DFT results

B11 TiAg (No. 129), +1.6% [110] uniaxial strain by r2SCAN -> density of states within about 0.2 eV of the Fermi level 0.388 states/eV per atom, mean Fermi velocity 4.432 10⁵ m/s, energy relative to the unstrained cell 0.902 meV/atom, uniaxial stress, positive in tension 1.108 GPa
InGa2Al3Sb6 (P3m1), at 2 GPa by HSE06 (remark: without LO-TO splitting) -> top optical phonon 344 cm⁻¹
TaVW2 (No. 44) by MACE-MPA-0 (machine-learned potential) -> energy of formation -0.07 eV per atom
Ba2SrSc (No. 47) by PBEsol -> density 3.895 g/cm³, mean distance to the nearest neighbour 3.831 Å, lattice constant a 4.518 Å, lattice constant b 6.187 Å, lattice constant c 6.210 Å, mean distance from the Sc site to its 8 nearest neighbours 3.835 Å
Mg3Zn3S2Se2Te2 (No. 1) by PBEsol -> bulk modulus 53 GPa
HgBe5S3Se3 (No. 156) by GW (G₀W₀@r2SCAN) -> theoretical smallest direct gap 2.541 eV
ScCdSn (No. 63) by rev-vdW-DF2 -> density of states within about 0.4 eV of the Fermi level 0.501 states/eV per atom
AlNi3Pt4 (No. 139) by HSE06 -> theoretical band gap 0.00 eV
TiMo2Sn (No. 40) by SevenNet-0 (machine-learned potential) -> volume 16.9 Å³ per atom
Mg2Pd3Sb (No. 164) by PET-OMAD-S (machine-learned potential) -> volume 16.3 Å³ per atom
Zr2TiCu2In3 (No. 38) by BLYP -> density of states within about 0.2 eV of the Fermi level 0.766 states/eV per atom, spin polarisation near the Fermi level -14.35 %, largest spin moment on one atom 0.377 μB
Mg2Bi3As (C2), on the lattice of Mg2Sb3As by HSE06 -> mean distance to the nearest neighbour 2.701 Å, mean distance from the Bi site to its 4 nearest neighbours 2.905 Å
RbAgH3 (No. 139), with the lattice vectors of KAgH3 by PBEsol (remark: without LO-TO splitting) -> top optical phonon 1428 cm⁻¹
Cd5HgSe4Te2 (No. 156), +3% [11-20] uniaxial strain by PBEsol -> volume 30.4 Å³ per atom
RuPtAl2 (No. 47) by r2SCAN -> theoretical band gap 0.00 eV
HfZr2VN4 (No. 156) by PBEsol -> density of states within about 0.2 eV of the Fermi level 0.522 states/eV per atom, shear modulus (Hill average) 138.1 GPa, Young's modulus (Hill average) 354.8 GPa, elastic constant C11 484.4 GPa, elastic constant C12 154.9 GPa, elastic constant C13 163.0 GPa
Sc3Ir2In3 (No. 189) by SevenNet-l3i5 (machine-learned potential) -> energy of formation -0.66 eV per atom
Au3Pt (No. 139) by PBEsol -> resistivity from phonons at 300 K (in the basal plane) 2.661 μΩ cm, resistivity from phonons at 300 K (along c) 2.052 μΩ cm, electron-phonon coupling constant λ 0.106, electrons' mean free path at 300 K 45.23 nm
Zr4Si3GeTe2Se2 (No. 42) by PBEsol -> bulk modulus 93 GPa
nickel arsenide sulfide (NiAsS) (No. 31) by SevenNet-l3i5 (machine-learned potential) -> bulk modulus 96 GPa
iridium monoboride (IrB) (No. 129) by PBEsol -> density of states within about 0.2 eV of the Fermi level 0.318 states/eV per atom, mean Fermi velocity 5.408 10⁵ m/s, Drude plasma energy (mean over directions) 5.140 eV, Drude plasma energy (in the basal plane) 5.760 eV, Drude plasma energy (along c) 3.592 eV, resistivity times mean free path, ρλ (mean over directions) 11.39 10⁻¹⁶ Ω m²
BaSiTe3 (P-1) by HSE06 (remark: doubtful) -> hole mass (harmonic mean over directions) 0.894 m_e
LiZn2GaSe4 (No. 121) by optB88-vdW (remark: doubtful: it includes the strain energy of another functional's geometry) -> energy of formation -0.83 eV per atom
cubic hafnium vanadate (No. 205) by PBEsol -> lowest optical phonon at the zone centre (negative if imaginary) 47.37 cm⁻¹, mean electronic relative permittivity 4.099, long-wavelength refractive index (mean over directions) 2.025, birefringence (extraordinary less ordinary index) 0.000
Cd5SSe3Te (No. 160), +2.4% axial strain along [11-20] at fixed cross-section by r2SCAN -> lowest optical phonon at the zone centre (negative if imaginary) 23.00 cm⁻¹
TiAs2S6 (No. 146) by r2SCAN+D3(BJ)-ATM -> volume 23.8 Å³ per atom
scandium orthoaluminate (ScAlO3) (No. 11), biaxial ε_∥ = +1.5%, (100) plane by PBEsol -> energy relative to the unstrained cell 3.938 meV/atom, mean in-plane stress, positive in tension 3.538 GPa
lithium aluminum disulfide (LiAlS2) (No. 194) by r2SCAN+D4 -> mean electron mass 0.51 electron masses
Zr4RhGa (No. 97) by HSE12s -> density of states within about 0.2 eV of the Fermi level 0.630 states/eV per atom
VBiO5 (No. 15), biaxial ε_∥ = +0.75%, (001) plane by r2SCAN -> energy relative to the unstrained cell 0.459 meV/atom, mean in-plane stress, positive in tension 0.624 GPa
InCl2Br (C2/m) by HSE06+BSE -> binding energy of the lowest direct exciton 1.291 eV, energy of the lowest bright exciton 3.458 eV, refractive index at 589 nm with excitons 2.013
ZrNbW2C2 (Pm) by SevenNet-0 (machine-learned potential) -> shear modulus (Hill average) 80.78 GPa, Young's modulus (Hill average) 219.1 GPa, Poisson's ratio (Hill average) 0.356, longitudinal speed of sound in a polycrystal 5.628 km/s, transverse speed of sound in a polycrystal 2.661 km/s, elastic Debye temperature 370.1 K